Within r2SCAN+rVV10//rev-vdW-DF2, the reaction Ni(dmap)2* → Ni(CH3N(CH3)CH2C(CH3)O)(dmap)* + H* on Ni/Si-terminated NiSi(111) (dmap: 1-dimethylamino-2-propoxide) (remark: this method puts whole depositions too far uphill) is found to have a reaction energy for separately adsorbed reactants and products of 0.34 eV. the gas-phase reaction Pt(OAc)2 → Pt(OAc) + OAc was studied in a collision-limit estimate on CCSD(T)//PBE0-D3(BJ) (remark: not checked against measurements; the program warned about an electronic state), where its upper-bound log10 k(p→∞) at 200 °C, with k in s⁻¹ equals -31.1, its upper-bound log10 k(p→∞) at 300 °C, with k in s⁻¹ equals -22.0 and its upper-bound log10 k(p→∞) at 400 °C, with k in s⁻¹ equals -15.6. An In atom (in CH3In; bonded to C, and to 3 Si and 3 Co of the surface) of reacted InMe3 (split into CH3In (on Co and Si), CH3 (on Co and Si) and CH3 (on Si)) on bare CoSi2(111), ending in a Si-Co-Si trilayer (coverage 0.91 per nm²) was studied in PBEsol ΔSCF on r2SCAN+rVV10 geometries (remark: its lab check passed, but had no case like this; its calibration, in a metal, may not carry over; other products may be lower), where its In 3d5/2 core-level binding energy relative to EF (calibrated against one experimental peak) equals 443.99 eV. the reaction Ni(EtCp)2(g) + 5 CH3CH2OH(g) → Ni(s) + 5 CH3CHO(g) + 7 C2H4(g) was studied in ωB97M-V with measured sublimation enthalpies (remark: this method missed its lab check), where its enthalpy change of the reaction at 298 K equals 5.19 eV. A top Hf atom (originally bonded to 6 F; already out on the surface, 6.3 Å from its lattice site) carrying 4 CH3COO (the surface has 4 F fewer) on m-HfO2(-111) fluorinated to 18.3 F per nm² (surface: rebuilt, cell area: 1.31 nm²) was studied in r2SCAN+rVV10 (remark: crowded by its periodic images; includes a rearrangement of the surface; the surface has many rebuilt forms, and lower ones may exist; the surface is metastable, as it has a lower form), where its Hf Bader charge equals 2.87 e, its total ligand charge by Bader partitioning equals -2.65 e, its distance the Hf atom is displaced outwards equals 0.00 Å, its shortest Hf-surface bond distance, d_min equals 2.08 Å and its Nb(Hf–surface), remaining equals 2. FE Hf0.5Zr0.5O2(001) (Pca2_1) between Si-terminated CoSi2(001) plates with no voltage across them (8 cation planes thick, ordered alloy, fluorite-type CoSi2 strained to fit the film, abrupt single-domain model, polarization counted from cubic fluorite, with 1/2 N added for each outermost cation at its top interface, at the bottom electrode) was studied in r2SCAN+rVV10 (remark: this method missed its lab check; the electrode is strained by up to 5.1%; includes any change in the interface's bonding), where its ΔφBn on switching P from pointing toward the electrode to pointing away from it equals -0.07 eV and its effective interfacial screening length equals -0.006 Å. Sc on Hf's site next to interstitial H in monoclinic HfO2 (space group P21/c) (charge 0, atom: Hf with 7 O at 2.04 to 2.24 Å, 2.7 Å from the defect) was studied in PBEsol ΔSCF on r2SCAN geometries (remark: such values missed their lab check, which had only other elements; the frozen core may make Hf's shifts 10 to 20% too large), where its Hf 4f core-level shift relative to the perfect crystal equals 0.22 eV. The band of the bend of CH bonded to two C and Ir (the 3rd highest in wavenumber of 6 such; one mode per cell) at the reacting site after the step Pt(MeCp)Me3 → Pt(MeCp)Me2* + Me* on clean Ir(111) (in-plane cell area of 1.0 nm²) was studied in DFT (PBEsol) (remark: such values missed their lab check in r2SCAN+rVV10; other bonds also changed, which the equation doesn't show; the product may have lower forms), where its vibrational frequency in the harmonic approximation equals 1132 cm^-1. Within HSE06 ΔSCF, a Si atom (bonded to 1 H at 1.43 Å and 3 O at 1.61 to 1.63 Å; bonded to the added H; 1.5 Å into the amorphous SiO2 from the interface) at interstitial H (charge -1; 2.4 Å into the amorphous SiO2 from the interface) in a stack of nitrided SiO2 on 4H-SiC(11-20) (remark: atoms' shifts narrowly missed their lab check; one small model of the interface; the frozen core made Si's shifts 12% too large in test molecules; includes this model's interface dipole) is found to have a Si 2p XPS chemical shift from the mean binding energy in the defect-free 4H-SiC interior of 1.33 eV. Within r2SCAN meta-GGA, K migration by the vacancy mechanism in PtAl2 (space group Fm-3m) (on Al's site, paired with a vacancy of Al) is found to have a Bader charge on K in the most stable configuration of 0.71 e, a K magnetic moment in the lowest-energy configuration of 0 μB, a relaxation volume in the lowest-energy state of 8.2 Å3, a shortest K–Pt interatomic distance in the most stable configuration of 2.91 Å and a shortest K–Al interatomic distance in the most stable configuration of 3.25 Å. Within ωB97X-D3(BJ), gaseous AsH2(NiPr2) (name: (diisopropylamino)arsine) is found to have a ZPVE of 5.790 eV. Within r2SCAN+rVV10//rev-vdW-DF2, solid Cr(C6H9)(C5H5)(CO)2 (C6H9 has SMILES C1=CCCC[CH-]1) (molecular crystal, space group P21/c, Z = 4 in the primitive cell) (remark: the same calculation in rev-vdW-DF2 missed its lab check on differences between like compounds; melting and decomposition are ignored) is found to have a base-10 logarithm of the vapor pressure in Pa at 25 °C of -2.4, a base-10 logarithm of the vapor pressure in Pa at 50 °C of -1.0, a base-10 logarithm of the vapor pressure in Pa at 100 °C of 1.2, a base-10 logarithm of the vapor pressure in Pa at 150 °C of 2.9 and a subl. temp. (VP = 1 mmHg) of 398 K. WCl5 adsorbed on α-cristobalite SiO2(101) with 4.9 F per nm² (coverage 0.61 × 10¹⁴ cm⁻², molecular state) was studied in r2SCAN+rVV10, where its shortest bond length between an W atom of the adsorbate and an F atom of the surface equals 2.53 Å and its largest W-Cl bond length change upon adsorption equals 0.113 Å. Within r2SCAN+rVV10//rev-vdW-DF2, CN* on Al/Cu-terminated η2-CuAl(001) (b < c < a) (in-plane cell area 1.23 nm²) (remark: not checked against measurements) is found to have an adlayer formation energy per adsorbate at 0.8 nm⁻², from CH4(g), NH3(g) and H2(g) of 2.21 eV and an adlayer formation energy per adsorbate at 4.1 nm⁻², from CH4(g), NH3(g) and H2(g) of 2.35 eV. Within BEEF-vdW on rev-vdW-DF2 geometries, an ordered monolayer of the phosphonic acid C7H9O3P (R-PO(OH)2 → RPO3H* + ½ H2, R = benzyl) on bare Co(0001) (3.81 molecules per nm², 2 per cell) (remark: not checked against measurements; uncertain by about 0.2 μB) is found to have a change in the ferromagnetic slab's spin magnetic moment on monolayer formation of -0.1 μB per molecule. Within ωB97X-D3(BJ), the transition state of the gas-phase ligand exchange Ta((CH3)3CN)(N(CH3)2)3 + SiH2Cl2 → TaH((CH3)3CN)(N(CH3)2)2 + SiHCl2N(CH3)2 (singlet path) is found to have a d(Si–N) of the forming bond of 2.55 Å and a Mayer bond order of the incipient Si···N bond of 0.22.